{"compound": "In vacancy near the interface of Al2O3 on In-terminated InP(001)", "system": "9.4 Å into the InP from interface 2, the lower cation-terminated (001) face of InP against Al2O3, at a site bonded to 4 P", "method": "DFT-r2SCAN", "remark": "one site in one model; a metastable level in HSE06; the same calculation in HSE06 missed its lab check", "defect transition level (-2/-3) above E_V of InP [eV]": 0.77}